HSE06@PBE predicts that the (11-20) surface of InGaAlP3 (space group P3m1) (4.0 Å film) has an electron affinity (EA) of 3.42 eV.
GGA-PBE predicts that the (111) facet of fcc Sn (thickness t = 13.7 Å) has a WF of 3.85 eV. Experimentally, Sn (hexagonal) has a work function of 4.38 eV (photoelectric effect).
PBE0@PBE predicts that the (110) surface of 3C-SiC (space group F-43m) (6.2 Å film, hydrogen-capped) has an electron affinity (EA) of 2.06 eV.
PBE+D3 predicts that the point defect S_Sn^× (next to 6 S) in Sn2S3Te (space group P3m1, #156) (24-atom host supercell) has a DOS within ~0.4 eV of EF of 0.281 states/eV per atom.
PBE+D3(BJ) predicts that a neutral Li interstitial in BP (space group Imm2) (under -1.2% of biaxial strain in the (110) plane, 32-atom cell) has a calculated max. energy gap near EF of 1.031 eV and a calculated highest occupied to lowest unoccupied eigenvalue gap of 0.000 eV. Measurements on undoped BP (zinc blende, F-43m) find a band gap of 2.0 eV.
GGA-PBE gives the (11-20) facet of L1₁-ordered CuPt (thickness t = 9.6 Å) a WF of 4.85 eV.
PBE+D3(BJ) gives InTe (space group P-6m2, #187) a lattice parameter a of 4.307 Å, a cell parameter along the c axis of 17.31 Å, a D_calc of 5.790 g/cm^3, an average nearest-neighbor distance ⟨dNN⟩ of 2.814 Å and an average spacing between adjacent layers of 8.657 Å. In experiments on InTe (tetragonal, I4/mcm), the density is 6.29 g/cm³.
HSE03 predicts that the (11-20) facet of Al5P3As2 (space group R3m, #160) (thickness t = 5.9 Å) has a calculated min. direct gap of 0.819 eV.
r2SCAN meta-GGA gives ZnMnS2 (space group Cm, #8) a highest spin moment of any atom of 4.087 Bohr magnetons.
DFT-LDA predicts that the point defect Va_S^× in a sheet of MoS2 (biaxial strain ε∥ = +1.5%, cell size 36 atoms) has an electron affinity (EA) of 4.99 eV.
r2SCAN meta-GGA gives the point defect Te_Pb^× (site 2 of 4) in CdPb4STe4 (space group Cm, #8) (30-atom host supercell) an avg. 1NN radial relaxation around the defect (+ outward, − inward) of -0.012 Å and a maximum host-atom displacement of 0.610 Å.
r2SCAN meta-GGA predicts that the point defect C_N (next to 1 Al, 1 Ga and 2 In) in Al3Ga2InN6 (space group Cm, #8) (substituted fraction x = 1/18) has a lattice parameter a of 11.88 Å, a unit cell dimension b of 3.175 Å, a cell parameter along the c axis of 7.632 Å, a ⟨d⟩ from the doped site to its 4 NNs of 2.044 Å and a relative change in volume per atom of 0.632 %.
r2SCAN meta-GGA gives the point defect Ru_i^× in Ru2LaAs2 (space group I4/mmm, #139) (25-atom host supercell) a DOS within ~0.4 eV of EF of 0.452 states/eV per atom.
DFT-LDA gives the point defect Va_Sn^× in SnCs2Cl6 (space group Fm-3m, #225) (36-atom cell, chemical potentials of the pure elements) a formation energy E_f of 8.80 eV.
GGA-PBEsol gives HgCd4STe4 (space group Imm2, #44) an E_mix (ref. Hg5STe4 and Cd5STe4, both Imm2) of 12.34 meV/atom.
MACE-MPA-0 (machine-learned potential) gives the (0001) facet of MoW3 (space group R-3m, #166) (thickness t = 5.5 Å) a γ_surf of 3.69 J m-2.
PET-OMAD-S (machine-learned potential) predicts that AgCu2Al3 (space group P2/m) has a GH of 45.76 GPa, an aggregate Young's modulus Y (VRH) of 121.1 GPa, a νH of 0.323, a polycrystalline longitudinal sound velocity of 5.327 km/s, a vt (polycrystal) of 2.722 km/s and an elastic Debye temperature θD of 375.3 K.
r2SCAN meta-GGA predicts that SnHf2SiO8 (space group P-1, #2) (remark: doubtful: it includes the strain energy of another functional's geometry) has an enthalpy of formation of -2.97 eV/atom.
GGA-PBEsol gives the (10-10) facet of TaN (space group P6_3/mmc, #194) (thickness t = 5.0 Å) an average nearest-neighbor distance ⟨dNN⟩ of 2.124 Å, a geometric slab thickness excluding atomic radii of 3.772 Å and a shortest interatomic distance d_min of 2.108 Å.
GLLB-SC gives Sb4SSeTe4 (space group Cm, #8) a direction-averaged hole mass mh (harmonic mean) of 0.091 m₀.
GGA-PBE predicts that the (11-20) facet of NiRu (space group R-3m, #166) (thickness t = 6.6 Å) has a WF of 4.60 eV.
GGA-PBE predicts that Mo2WReP4As4 (space group P1, #1) (remark: doubtful: it includes the strain energy of another functional's geometry) has an enthalpy of formation of -0.24 eV/atom.
MACE-MPA-0 (machine-learned potential) predicts that CaMnZn2 (space group P4/nmm) (remark: doubtful: it relaxed to a cell whose proportions differ from the given one's by over 8%) has a bulk modulus of 38 GPa.
DFT-LDA predicts that TiSnSSe3 (space group Pm) has a volume per atom of 22.3 Å^3/atom.
r2SCAN meta-GGA predicts that the (11-20) facet of AlBN2 (space group P3m1, #156) (thickness t = 4.3 Å) (remark: doubtful: it includes the strain energy of another functional's geometry) has a γ_surf of 1.62 J m-2.
GFN1-xTB (tight binding) gives the point defect N_As^× (site 1 of 3) in B2NAs (space group Pm, #6) (24-atom host supercell) (remark: doubtful: this method may have relaxed the cell to another structure than the given one) a DOS within ~0.4 eV of EF of 0.185 states/eV per atom.
HSE06@PBE predicts that chalcopyrite ZnSiP2 (space group I-42d) has a calculated band gap of 2.01 eV. As measured, ZnSiP2 (I-42d) has a band gap of 2.07 eV (chalcopyrite, pseudodirect).
r2SCAN+D4 predicts that a sheet of Bi2Sb4Se6Te3 (space group C2/m) (2 layers) has an electron affinity (EA) of 4.65 eV.
GGA-PBE gives the (010) facet of GaAl5Sb6 (space group Cm, #8) (thickness t = 19.8 Å) an average nearest-neighbor distance ⟨dNN⟩ of 2.688 Å, a geometric slab thickness excluding atomic radii of 18.18 Å and a shortest interatomic distance d_min of 2.665 Å.
GGA-PBEsol gives the (11-20) facet of Al3P2As (space group P3m1, #156) (thickness t = 3.9 Å) an ionization energy of 5.91 eV.
LAK gives the point defect Bi_Cd in Al2CdS4 (space group I4_1/amd, #141) (substituted fraction x = 1/4) (remark: doubtful: it includes the strain energy of another functional's geometry) a ΔE_sub of 3.66 eV.
DFT-LDA predicts that the (001) facet of Al2CuMg (space group Cmcm, #63) (thickness t = 14.2 Å) has a DOS within ~0.2 eV of EF of 0.354 states/eV per atom.